Compound, Space group, System, Method, Remark, Result
Ge(111):H (1 H per top Ge), -, "etch step (*Ge)GeF3 + HF(g) + H2O(g) → *GeH + GeF4(g) + H2O(g) (HF breaking the last Ge-Ge back bond, with H2O as the proton's relay; once the site has reacted with 2 HF), 1.25 nm² supercell", rev-vdW-DF2//r2SCAN+rVV10, r2SCAN+rVV10 missed its lab check on barriers; a barrierless path may exist; a better way to the gas may need less; a lower path may exist; other bonds change too; the product probably lies well above its usual form, "overall energy barrier (largest increase from any state to a subsequent one, including desorption) 2.17 eV"
gaseous BBr3(thf), -, name: tribromo(tetrahydrofuran)boron, binary-encounter-Bethe (BEB) theory on G0W0 levels//ωB97X-D3(BJ), not checked against measurements, total ionization cross section at an incident electron energy of 10 eV 0.179 Å²; total ionization cross section at an incident electron energy of 12 eV 1.98 Å²; total ionization cross section at an incident electron energy of 15 eV 5.62 Å²; total ionization cross section at an incident electron energy of 20 eV 11.8 Å²; total ionization cross section at an incident electron energy of 30 eV 20.2 Å²; total ionization cross section at an incident electron energy of 50 eV 26.5 Å²
WF₆* + Al* -> WF₅* + AlF* on W (110), -, -, rev-vdW-DF2, "this method puts whole depositions too far uphill; an adsorbed state has a lower form, perhaps behind a barrier", "reaction energy relative to isolated adsorbed species, without coadsorbate interactions -2.78 eV"
bare hexagonal La2O3(0001), -, "etch step SOCl2(g) → Cl (on 2 La) + SOCl (on 1 La and 1 O), with the surface's La-O formed (SOCl2 breaking its S-Cl bond), 1.20 nm² cell", HSE06-D3(BJ)//r2SCAN+rVV10, not checked against measurements; a barrierless path may exist; the path starts from an adduct; the saddle covers only a later part of the step; the saddle covers only part of the step, "backward activation energy Ea,b 1.67 eV"
monoclinic HfO2, P21/c, "Mg on Hf's site next to interstitial H, net spin 1 μB at charge -2 and 0 μB at charge -3, in a metastable form at charge -2", DD-r2SCAN + one-dimensional multiphonon theory with HSE06 coupling, "one charge is never the lowest (negative U); the pair isn't bound at some charges; one vibration describes it poorly; the carrier changes its orbital on the way; the host also self-traps holes; other routes probably dominate; such values missed their lab check badly, and real capture can be far faster", direct MPE hole capture cross section at 300 K (initial charge -3) 7e-23 cm²
amorphous In-Ga mixed oxide with a molar In-to-Ga ratio of 1:5, -, "O atom (bonded to 1 In and 2 Ga; 3.87 Å from the defect) at an O vacancy (charge 0; the missing O was bonded to 3 Ga; nearest metals Ga at 1.4 Å, Ga at 1.6 Å, Ga at 2.8 Å, Ga at 3.2 Å and Ga at 3.4 Å)", r²SCAN, not checked against measurements; a learned potential made the glass; with the core hole its sign may differ, initial-state ΔBE(O 1s) vs. the O mean in the defect-free film -0.19 eV; initial-state chemical shift of the O 1s XPS binding energy from the same atom's defect-free value -0.03 eV
amorphous 5:1:6 indium-gallium-zinc oxide, -, "O atom (neighbours In at 2.03 Å (which has 5 O), In at 2.08 Å (3 O), In at 2.09 Å (5 O); 2.55 Å from the defect) at an O vacancy (charge 0; the missing O was bonded to 3 In; nearest metals In at 1.5 Å, In at 2.2 Å, In at 2.6 Å, In at 3.5 Å and Zn at 3.5 Å)", HSE06 ΔSCF on r2SCAN geometries, not checked against measurements; a learned potential made the glass; includes a lasting rearrangement of the glass, ΔBE(O 1s) relative to the O mean in the defect-free film -0.32 eV
"hydroxylated α-cristobalite SiO₂(101) (single silanols, 4.9 OH/nm²)", -, "band of the torsion of OH bonded to Hf (one mode per cell) at the reacting site before the step O-Hf(C5H5)(NMe2)(OH)* + H2O → O-Hf(C5H5)(OH)2* + HNMe2 (earlier: HfCp(NMe2)3 binds at O-H and loses NMe2 as HNMe2, then H2O replaces the grafted group's NMe2 with OH, releasing HNMe2), 1.6 nm² supercell", r2SCAN+rVV10, "less sure, as it couples to atoms that were held", fraction of the band's vibrational character from the assigned motion 77 %
"HfO₂:(Al,V) in the polar Pca2₁ phase, on 3.12% and 3.12% of cation sites respectively", -, "0 GPa, one Hf₃₀AlVO₆₄ quasirandom supercell, lowest of the unconstrained ferroelectric switching paths found, 32 formula units", r2SCAN+rVV10, -, volume per cation at the transition state 33.09 Å³; computed band-gap energy (at the transition state) 2.57 eV
trigonal YOF, -, Pt interstitial (Ptᵢ), r2SCAN with HSE06 band edges, a lower state may be missing, zero-phonon line energy E_ZPL for capture of an electron by the defect with charge +2 3.40 eV; reorganisation energy λ for electron capture by a centre of charge +2 1.74 eV; emission linewidth at 300 K for electron capture by the +2 charge state 0.84 eV
cubic diamond (C), -, "N on a lattice site (NC), N↑ − N↓ equivalent to 0 μB at q = +1 and 1 μB at q = 0", HISS, such values missed their lab check, "vertical emission energy for radiative electron capture at charge state +1 0.53 eV; optical ionization energy (vertical) for electron detrapping from charge 0 3.78 eV; photon energy of vertical emission on hole capture at charge 0, if radiative 2.24 eV; vertical optical ionization energy, hole to the valence band, initial charge state +1 5.49 eV"
4H-SiC, -, "complex formed by vanadium incorporated on the Si sublattice and a Si-on-C antisite defect, 4H polytype, charge +2, spin 1/2, on the hexagonal site of C and the hexagonal site of Si, about Cs symmetry, nucleus: C with 4 Si at 1.84 to 1.89 Å, 3.68 Å from the atom with the most spin, mean of 2 alike", HSE06, -, ¹³C hyperfine tensor eigenvalue with the smallest absolute value 2.90 MHz; middle principal component of the carbon-13 HFC tensor (ordered by magnitude) 3.21 MHz; principal ¹³C hyperfine coupling constant of largest magnitude 5.41 MHz; core-polarization correction to the ¹³C Fermi-contact hyperfine coupling -0.23 MHz
Si, Fd3̄m, "B at an Si lattice site, negative Frank partial (vacancy type),, Burgers vector 1/3⟨111⟩, line along ⟨110⟩, fault plane (111), core structure: 5/7 ring, with every atom fourfold, one defect per 15.4 Å of line", HSE06 on r2SCAN geometries, not checked against measurements, "most stable charge state at the dislocation core with the Fermi level at mid-gap -1 e; thermodynamically stable defect charge state in bulk, midgap Fermi level -1 e"
reaction Ru(acac)2(CO)2(g) + 2 SiH4(g) → Ru(s) + 2 SiH3OC(CH3)(CHC(CH3)(O))(g) + CHCOH(g) + 1/2 O2(g), -, acac: acetylacetonate, ωB97M-V with measured sublimation enthalpies, this method missed its lab check, enthalpy of reaction at 298 K 3.25 eV
(001)-oriented polar orthorhombic HfO₂ (space group Pca2_1) between short-circuited titanium-terminated TiN(111) electrodes, -, "8 cation planes thick, rock-salt TiN strained to fit the film, abrupt single-domain model, polarization counted from cubic fluorite, with 1/2 O removed for each outermost cation at its top interface, polarized away from the top interface, at the interface that the polarization points toward", r2SCAN+rVV10, not checked against measurements, height of the first electrode layer above the film's outermost cations 2.60 angstrom; first-layer buckling of the electrode 0.25 angstrom; net Bader charge on the half of the electrode adjacent to the interface 4.03 e/nm²; ⟨q_Bader⟩ of the film's outermost O atoms -1.34 e; furthest extent of the film's oxygen beyond its last cation layer towards the electrode 1.39 angstrom
gaseous SbOF2, -, name: difluorooxoantimony, G0W0@ωB97X-D3(BJ)//ωB97X-D3(BJ), not checked against measurements, "vertical ionization energy from occupied level 1 (counted from the HOMO, degenerate levels as one) 12.0 eV; vertical ionization energy from occupied level 2 (counted from the HOMO, degenerate levels as one) 12.1 eV; vertical ionization energy from occupied level 3 (counted from the HOMO, degenerate levels as one) 12.5 eV; vertical ionization energy from occupied level 4 (counted from the HOMO, degenerate levels as one) 13.3 eV; vertical ionization energy from occupied level 5 (counted from the HOMO, degenerate levels as one) 14.4 eV; vertical ionization energy from occupied level 6 (counted from the HOMO, degenerate levels as one) 14.4 eV"